Calculated properties

| crystal | symmetry | theory | result |
|---|---|---|---|
| Rh2AgF11 | I4/mcm | DFT (r2SCAN) | average volume of silver atoms by Bader partitioning 17.6 Å³; average volume of rhodium atoms by Bader partitioning 9.8 Å³; average volume of fluorine atoms by Bader partitioning 13.8 Å³ |
| BiCaBa | P4/nmm | r2SCAN+rVV10 | average volume of barium atoms by Bader partitioning 35.0 Å³; average volume of calcium atoms by Bader partitioning 18.1 Å³; average volume of bismuth atoms by Bader partitioning 63.0 Å³ |